Computed values

Formula, Symmetry, Case, Method, Remark, Result
IGZO, "R3m, no. 160", Na_Zn defect, DD-RSH-CAM, a lower state may be missing; this method missed its lab check on levels, "zero-phonon line for electron capture in charge state 0 2.50 eV; lattice reorganization energy λ (e⁻ capture, initial q = 0) 1.35 eV; mean phonon energy E_ph for capture of an electron by the 0 charge state 46 meV; S (Huang–Rhys, lower bound) for e⁻ capture at q = 0 29.4; classical barrier height E_b for radiationless electron capture at defect charge 0 0.25 eV; PL band maximum ħω_max for radiative capture of a CBM electron in charge state 0 1.15 eV"
α-cristobalite SiO2(101) with 4.9 single silanols per nm², -, "band of the bend of OH bonded to Si (the 2nd highest in wavenumber of 3 such; one mode per cell) at the reacting site after the step Mo(CO)6 → Mo(CO)5* + CO, 1.6 nm² cell", PBEsol, "not checked against measurements; the product may have lower forms; rough, from few k-points", IR intensity per cell summed over both in-plane directions 120 km/mol
the reaction MoO2(acac)2(g) + 2 N2H4(g) → Mo(s) + 4 HCN(g) + 6 CO(g) + 9 H2(g), -, acac: acetylacetonate, CCSD(T) with measured sublimation enthalpies, -, reaction enthalpy at 298 K 8.97 eV
a-HfO2 with a surface OH coverage of 6.7 per nm², -, "reaction O-[C3H9Si]* + HfCp2Me2 → O-Hf(C5H5)2Me* + [C3H9Si]Me (HfCp2Me2 = bis(cyclopentadienyl)dimethylhafnium) at a full inhibitor layer of (dimethylamino)trimethylsilane (bound by SiMe3(NMe2) + H* → SiC3H9* + C2H7N; 2.5 per nm²), less one molecule per cell,, lateral cell area: 1.19 nm²", ωB97M-V//r²SCAN+rVV10, not checked against measurements; one patch of a glass that a learned potential made, adsorbed-product state energy with respect to the isolated reactants -0.11 eV; ΔE_rxn (separated reactants → separated products) -0.97 eV
4H-carborundum, "P63mc, no. 186", "C_i-C_i, 4H polytype, charge +2, Cs symmetry, local vibrational mode: the 3rd highest of 4", HSE06 at r²SCAN's lattice, -, ω_harm 1126 cm^-1
reaction Ru(CH3)Cp(CO)2* + O* → Ru(CH2)Cp(CO)2* + OH* on Ru(0001), -, -, harmonic transition-state theory on optB88-vdW//rev-vdW-DF2, the same calculation in rev-vdW-DF2 missed its lab check on barriers, "log10 k_fwd (s⁻¹ per site, unit coverages) at 200 °C -0.9; log10 k_fwd (s⁻¹ per site, unit coverages) at 300 °C 1.5; log10 k_fwd (s⁻¹ per site, unit coverages) at 400 °C 3.2; log10 of the backward rate constant in site⁻¹ s⁻¹ at 300 °C and unit coverages 2.9"
elemental silicon, -, "Nb_i defect, charge +1, spin 1, about C3v symmetry, nucleus: Si with 4 Si at 2.33 to 2.36 Å, 4.82 Å from the atom with the most spin, mean of 3 alike", r²SCAN on HSE06 geometries, sensitive to the k-mesh, spin-up minus spin-down electron count in the atom's Voronoi cell 0.027 electrons
β-trisilicon tetranitride, -, "P_Si-V_N, charge +1, spin 1/2, on the N site with 3 Si at a mean 1.74 Å, about C1 symmetry, nucleus: N with 1 P at 1.68 Å and 2 Si at 1.76 to 1.77 Å, 1.68 Å from the atom with the most spin", HSE06, this charge is never the stable one, local p-channel spin population (PAW-sphere projection) 0.049 electrons
cell of 8 TiO2 units in the α-PbO2 structure with 1 Ti exchanged for Zn and 2 O for F, -, "most stable configuration found, fully relaxed cell", r²SCAN+rVV10, this method missed its lab check; these methods wrongly put other TiO2 phases below rutile; the α-PbO2-type cell's phonons weren't tested, relative phase energy E − E(rutile) 4.9 meV per formula unit
the reaction hfac* + N2H4* → Hhfac* + NH2NH* on Ir(211), -, "Hhfac: hexafluoroacetylacetone (enol), hfac: hexafluoroacetylacetonate", harmonic transition-state theory on optB88-vdW//rev-vdW-DF2, the same calculation in rev-vdW-DF2 missed its lab check on barriers, "log10 k_fwd (s⁻¹ per site, unit coverages) at 200 °C 8.0; log10 k_fwd (s⁻¹ per site, unit coverages) at 300 °C 8.8; log10 k_fwd (s⁻¹ per site, unit coverages) at 400 °C 9.3; log10 of the backward rate constant in site⁻¹ s⁻¹ at 300 °C and unit coverages 9.0"
reaction Rh(cod)(Cp)* + O* → Rh(cyclo[CCHCHCHCH])(cod)* + OH* on Rh(111), -, "cod: 1,5-cyclooctadiene", RPBE//rev-vdW-DF2, -, transition-state energy relative to the separately adsorbed reactants 1.22 eV